crystal; space group; theory; CIELAB lightness L*; CIELAB a*; b* value; C*
Ba2AlGe2; Ibam; r²SCAN; 67; 1; 1; 2
In3 La2 Pt1; #194; r²SCAN; 81; -1; 4; 4
Al2 Au3 Zn2; #12; r²SCAN; 84; 1; 0.00; 1
Ga3 Pd2 Sr3; #63; r²SCAN; 80; -1; 6; 6
ordered Mg0.75Cd0.25; #194; r²SCAN; 94; -1; -1; 1
Bi2 La4 N2 S1; #12; r²SCAN+rVV10; 64; -2; -4; 5
Pu2Os3Si; R-3m; r²SCAN; 82; 2; 5; 5
D022 HfGa3; -; r²SCAN; 80; -3; -5; 5
Dy1 Ge2 Pd2; #139; r²SCAN; 74; 7; 8; 11
Ca1 Ni2 Si3; #63; r²SCAN; 78; 0.00; 6; 6
Cu5 Ga3 Y2; #72; r²SCAN; 84; 2; 25; 25
Al1 Au3 Zn2; #65; r²SCAN; 88; -1; 0.00; 1
Ni2PtSi4; R-3m; r²SCAN; 72; 5; 2; 6
Ti2NbP; Pnma; r²SCAN; 79; 1; 0.00; 1
Ir1 Ni1 Pt6; #139; r²SCAN; 89; 0.00; 2; 3
Hf1 Nb1 Sb1; #62; r²SCAN; 77; 0.00; 4; 4
LiNpCu2P2; P-3m1; r²SCAN; 71; 0.00; 1; 1
Ca1 Cu1 Ga1 Ni1; #160; r²SCAN; 77; 2; 4; 5
Ti2PdPtCu2Ga2; P-4m2; r²SCAN; 72; 4; 1; 4
Ni4 Rh1 Ti1; #216; r²SCAN; 84; 0.00; 0.00; 0.00
Ac1 La1 Se4 Y2; #10; r²SCAN+rVV10; 74; 2; 50; 50
Ca4 Cu4 Si3; #63; r²SCAN; 79; -2; 6; 6
Au3 Pd4 Sc2; #12; r²SCAN; 76; -1; 0.00; 1
Ga1 Hf1 Pd1; #190; r²SCAN; 79; -2; 3; 3